Compound & Symmetry & Case & Method & Remark & Result & measured \\
\hline
AuCd-type NbPt & - & strained +1.5% in shear between [001] and [100] & mBEEF & - & mean density of states in a window of roughly ±0.2 eV centred on E$_{F}$ 0.841 states/eV per atom; average band velocity magnitude at E$_{F}$ 4.054 10⁵ m/s & - \\
BaCuZn2 & Cmcm & - & MS1 & - & formation energy from the elements -0.18 eV/atom & - \\
Pb$_{5}$S$_{2}$Se$_{2}$Te & C2/m & - & r2SCAN & doubtful & average electron effective mass 0.17 mₑ & - \\
TaCu & Pm-3m & - & r2SCAN & - & calculated band gap E$_{g}$ 0.00 eV & - \\
CFe$_{2}$Ge$_{2}$HfY & Cm & pressurized to 5 GPa & SG4 & - & mean density of states in a window of roughly ±0.2 eV centred on E$_{F}$ 0.500 states/eV per atom & - \\
C$_{5}$H$_{5}$N$_{3}$O & P$\bar{1}$ & pressurized to 6 GPa & HSE06+D3(BJ) & - & calculated band gap E$_{g}$ 3.21 eV & - \\
CaFeO$_{6}$RaSr & F$\bar{4}$3m & - & PBEsol & without LO-TO splitting & highest-frequency Γ mode without LO–TO splitting 707 1/cm & - \\
AgAu$_{5}$In$_{2}$ & Pmm2 & - & MACE-MPA-0 (machine-learned potential) & - & formation energy from the elements -0.13 eV/atom & - \\
gray tin (Sn) & - & - & PET-OMat-S (machine-learned potential) & - & empirically estimated Vickers hardness 2.653 GPa; polycrystalline longitudinal elastic wave velocity v$_{l}$ 3.271 km/s; transverse elastic wave velocity in the polycrystal 1.812 km/s; θ$_{D}$ from elastic constants 180.6 K & Debye temperature = 210 K (gray, calorimetric, low-temperature limit); Sn (I41/amd): transverse speed of sound = 1.67 km/s (298 K); Sn (phase not stated): Knoop hardness = 7.1 kgf/mm² (polycrystal, 100 g load); Sn (white, I41/amd): longitudinal speed of sound = 3.3 km/s (298 K) \\
Al$_{5}$Co$_{4}$Pd & P4/mmm & - & PET-OMat-S (machine-learned potential) & - & softest optical mode frequency at q = 0 (negative if unstable) 77.49 1/cm & - \\
CdCoLa$_{2}$Mg & P4/mmm & - & AM05 & - & atomic volume 26.2 Å³/atom & - \\
ordered Ta$_{0.5}$Nb$_{0.5}$S$_{2}$ & P$\bar{3}$m1 & ε$_{biax}$ = -1% in the (0001) plane & HSE06+D3(BJ) & - & mean density of states in a window of roughly ±0.4 eV centred on E$_{F}$ 0.546 states/eV per atom; strain energy per atom 3.426 meV atom⁻¹; avg. in-plane stress (+ = tension) -3.046 GPa & - \\
NiS$_{4}$V$_{2}$ & C2/m & with the lattice vectors of NiAl$_{2}$S$_{4}$ & PBEsol+SOC & - & mean density of states in a window of roughly ±0.4 eV centred on E$_{F}$ 0.851 states/eV per atom; highest spin moment of any atom 0.104 Bohr magnetons; maximum absolute m$_{orb}$ over all atomic sites 0.007 Bohr magnetons & - \\
MgCd3Te4 & Pm-3m & - & r2SCAN & - & atomic volume 27.8 Å³/atom & - \\
33R-CSi & - & ε$_{biax}$ = -2.4% in the (10$\bar{1}$0) plane & GFN1-xTB (tight binding) & - & calculated E$_{g}$ (direct) 3.013 eV & unstrained CSi (cubic, F-43m): smallest direct gap = 6.0 eV (300 K) \\
AsP$_{2}$SbY$_{4}$ & Imma & Imma ordering, 62% unlike pairs & r2SCAN-L & - & calculated band gap E$_{g}$ 0.00 eV & - \\